Relaxed structures from a DFT study of Bi at the Σ13 (320)[001] symmetric tilt grain boundary in fcc Cu

They can include metastable forms and reference structures, such as a clean host or a free molecule. Learned potentials proposed many of the starting structures, and made any amorphous part.

A slab (BiCu149), relaxed in r2SCAN with the first 24 atoms held:
150
Lattice="5.3635 6.4461 0 -5.3635 6.4461 0 0 0 37.28" pbc="T T F"
Cu 0.001 3.443 16.398
Cu -1.787 9.889 16.398
Cu 1.788 9.889 16.398
Cu 0.001 1.024 16.873
Cu -1.787 7.47 16.873
Cu 1.788 7.47 16.873
Cu -1.787 4.942 17.011
Cu 1.788 4.942 17.011
Cu 0.001 11.388 17.011
Cu -1.787 2.52 18.138
Cu 1.788 2.519 18.138
Cu -3.575 6.287 18.144
Cu 0.001 6.287 18.144
Cu 3.576 6.287 18.144
Cu 0.001 8.966 18.138
Cu -1.787 4.937 19.281
Cu 1.788 4.937 19.281
Cu 0.001 11.383 19.281
Cu 0.001 1.023 19.424
Cu -1.787 7.469 19.424
Cu 1.788 7.469 19.424
Cu 0.001 3.444 19.907
Cu -1.787 9.89 19.907
Cu 1.788 9.89 19.907
Bi 1.792 10.438 5.484
Cu 0.023 1.475 6.494
Cu -1.805 7.921 6.494
Cu 1.79 7.907 6.465
Cu -1.768 5.468 6.891
Cu -0.014 11.913 6.892
Cu 1.79 5.468 6.951
Cu -1.757 2.973 7.319
Cu -0.025 9.42 7.319
Cu 1.791 2.977 7.368
Cu -3.573 6.94 7.84
Cu -0.004 6.93 7.83
Cu 3.585 6.93 7.83
Cu -3.573 4.467 8.338
Cu 0.007 4.452 8.298
Cu 3.573 4.453 8.298
Cu -0.005 1.996 8.855
Cu -1.778 8.442 8.854
Cu 1.79 8.443 8.861
Cu -1.777 5.956 9.348
Cu 1.79 5.967 9.344
Cu -0.006 12.402 9.347
Cu -1.776 3.473 9.818
Cu 1.79 3.478 9.829
Cu -0.008 9.92 9.818
Cu -3.574 7.441 10.34
Cu 0.003 7.454 10.345
Cu 3.576 7.454 10.346
Cu -3.574 4.955 10.795
Cu 0.007 4.964 10.802
Cu 3.572 4.964 10.801
Cu 0.006 2.481 11.336
Cu -1.791 8.927 11.336
Cu 1.789 8.938 11.329
Cu -0.002 0.011 11.824
Cu -1.784 6.458 11.824
Cu 1.79 6.461 11.82
Cu -1.78 3.962 12.282
Cu 1.789 3.961 12.288
Cu -0.005 10.408 12.282
Cu -3.574 7.944 12.849
Cu 0.002 7.951 12.848
Cu 3.576 7.951 12.848
Cu -3.574 5.461 13.254
Cu 0.004 5.46 13.264
Cu 3.574 5.46 13.264
Cu 0.002 2.969 13.835
Cu -1.788 9.415 13.836
Cu 1.789 9.42 13.829
Cu -0.002 0.526 14.322
Cu -1.784 6.972 14.323
Cu 1.788 6.972 14.32
Cu -1.788 4.441 14.702
Cu 1.788 4.439 14.706
Cu 0.002 10.887 14.701
Cu -3.575 8.46 15.408
Cu 0.002 8.464 15.408
Cu 3.575 8.465 15.409
Cu -3.575 5.966 15.689
Cu 0.001 5.967 15.693
Cu 3.576 5.967 15.694
Cu -3.575 5.968 20.595
Cu 0 5.968 20.597
Cu 3.576 5.968 20.597
Cu -3.575 8.464 20.885
Cu 0 8.464 20.883
Cu 3.576 8.464 20.883
Cu -1.787 4.442 21.593
Cu 1.789 4.443 21.593
Cu 0.001 10.889 21.593
Cu 0.002 0.529 21.971
Cu -1.788 6.975 21.972
Cu 1.789 6.974 21.973
Cu 0.001 2.975 22.459
Cu -1.786 9.421 22.459
Cu 1.789 9.421 22.461
Cu -3.574 5.464 23.029
Cu 0 5.464 23.03
Cu 3.578 5.464 23.03
Cu -3.575 7.955 23.447
Cu 0.001 7.954 23.443
Cu 3.577 7.954 23.443
Cu -1.79 3.968 24.016
Cu 1.789 3.968 24.019
Cu 0.004 10.414 24.016
Cu 0.002 0.018 24.467
Cu -1.788 6.464 24.467
Cu 1.788 6.461 24.467
Cu -0.001 2.493 24.959
Cu -1.785 8.939 24.959
Cu 1.788 8.934 24.958
Cu -3.574 4.97 25.495
Cu -0.003 4.967 25.491
Cu 3.58 4.967 25.491
Cu -3.574 7.458 25.944
Cu 0.002 7.455 25.942
Cu 3.576 7.455 25.942
Cu -1.796 3.484 26.482
Cu 1.789 3.484 26.487
Cu 0.011 9.931 26.482
Cu -1.792 5.965 26.953
Cu 1.789 5.962 26.952
Cu 0.007 12.411 26.953
Cu 0.001 2.009 27.432
Cu -1.785 8.456 27.432
Cu 1.789 8.463 27.442
Cu -3.574 4.468 28.009
Cu -0.011 4.478 27.954
Cu 3.59 4.478 27.954
Cu -3.574 6.968 28.411
Cu 0.002 6.977 28.406
Cu 3.577 6.977 28.405
Cu -1.819 2.991 28.986
Cu 1.79 2.969 28.997
Cu 0.035 9.438 28.986
Cu 1.789 5.442 29.462
Cu -1.819 5.468 29.454
Cu 0.036 11.915 29.454
Cu -0.032 1.524 29.898
Cu 1.789 7.905 29.867
Cu -1.751 7.97 29.898
Cu -0.013 3.987 30.334
Cu -1.77 10.434 30.334
Cu -0.013 6.447 30.756
Cu 3.592 6.448 30.755
Cu -3.573 6.595 30.757
